DFT results

## intermetallic Ta4NbCr (space group P4/mmm, #123)
r2SCAN results
Fermi-level density of states g(EF) in the presence of SOC: 1.09 per eV per atom
cohesion energy calculated with SO coupling: 6.60 eV per atom

## intermetallic YGaSn (space group P3m1, #156)
r2SCAN results
Fermi-level density of states g(EF) in the presence of SOC: 0.04 per eV per atom

## intermetallic Ca2AuZn (space group P21/m, #11)
r2SCAN results
Fermi-level density of states g(EF) in the presence of SOC: 0.61 per eV per atom

## CaMg2Au4Al (space group R-3m)
r2SCAN results
Fermi-level density of states g(EF) in the presence of SOC: 0.34 per eV per atom

## Sr2Sc2Bi2As (space group I4/mmm)
r2SCAN+rVV10 results
Fermi-level density of states g(EF) in the presence of SOC: 0.74 per eV per atom

## intermetallic MnIrZn2 (space group I4/mmm, #139)
r2SCAN results
Fermi-level density of states g(EF) in the presence of SOC: 0.35 per eV per atom
cohesion energy calculated with SO coupling: 3.47 eV per atom

## intermetallic Pu2RuPb (space group P4/mmm, #123)
r2SCAN results
Fermi-level density of states g(EF) in the presence of SOC: 1.08 per eV per atom

## intermetallic Pt3Cu4 (space group R3, #146)
r2SCAN results
Fermi-level density of states g(EF) in the presence of SOC: 0.56 per eV per atom
cohesion energy calculated with SO coupling: 4.54 eV per atom

## YbPdAuSi2 (ytterbium palladium gold silicide) (space group I-4m2, #119)
r2SCAN results
Fermi-level density of states g(EF) in the presence of SOC: 1.11 per eV per atom

## Y5Si2Te (space group I4/mcm, #140)
r2SCAN results
Fermi-level density of states g(EF) in the presence of SOC: 0.63 per eV per atom

## La6Ge2Te3S (space group C2/m, #12)
r2SCAN+rVV10 results
Fermi-level density of states g(EF) in the presence of SOC: 0.37 per eV per atom

## SmPtAl (space group Pnma)
r2SCAN results
Fermi-level density of states g(EF) in the presence of SOC: 0.56 per eV per atom

## intermetallic YPt4CuGa2 (space group R-3m, #166)
r2SCAN results
Fermi-level density of states g(EF) in the presence of SOC: 0.33 per eV per atom

## Ba4AuSi22 (barium gold silicide) (space group Ama2, #40)
r2SCAN results
Fermi-level density of states g(EF) in the presence of SOC: 0.46 per eV per atom

## UCu2P2 (space group P-3m1)
r2SCAN results
Fermi-level density of states g(EF) in the presence of SOC: 0.31 per eV per atom

## La4Au2N (lanthanum gold nitride) (space group I4/mmm, #139)
r2SCAN results
Fermi-level density of states g(EF) in the presence of SOC: 0.80 per eV per atom

## ThPt3Si (space group I4mm)
r2SCAN results
Fermi-level density of states g(EF) in the presence of SOC: 0.34 per eV per atom

## intermetallic Hf3Co2Zn (space group P4/mmm, #123)
r2SCAN results
Fermi-level density of states g(EF) in the presence of SOC: 0.35 per eV per atom
cohesion energy calculated with SO coupling: 5.15 eV per atom

## K5TeO6 (space group C2/m)
r2SCAN results
Fermi-level density of states g(EF) in the presence of SOC: 0.74 per eV per atom

## ZrTi2AuO (zirconium titanium gold oxide) (space group P4/mmm, #123)
r2SCAN results
Fermi-level density of states g(EF) in the presence of SOC: 0.41 per eV per atom

## Sr2BiSe4 (space group Pbam)
r2SCAN+rVV10 results
Fermi-level density of states g(EF) in the presence of SOC: 0.58 per eV per atom

## TiNbSnN (titanium niobium tin nitride) (space group P-6m2, #187)
r2SCAN results
Fermi-level density of states g(EF) in the presence of SOC: 0.43 per eV per atom

## intermetallic Rh5Ir6Cu (space group Immm, #71)
r2SCAN results
Fermi-level density of states g(EF) in the presence of SOC: 1.16 per eV per atom
cohesion energy calculated with SO coupling: 5.69 eV per atom

## intermetallic CrPd6Bi (space group P4/mmm, #123)
r2SCAN results
Fermi-level density of states g(EF) in the presence of SOC: 0.79 per eV per atom